Calculated properties

compound, case, method, remark, C_Q (e²qQ/h) of ²H [MHz], electric field gradient asymmetry parameter
amorphous In-Ga oxide (In:Ga = 1:2), "H atom (of a hydroxyl; nearest O at 1.002 and 1.64 Å; its O has Ga at 1.90 Å (which has 4 O), Ga at 1.95 Å (5 O)) at interstitial H (charge +1; as a hydroxyl; nearest metals Ga at 2.2 Å, Ga at 2.4 Å, Ga at 2.5 Å, In at 2.9 Å and Ga at 3.3 Å)", r²SCAN, "such values missed their lab check, which had only other elements; a learned potential made the glass", 0.185, 0.01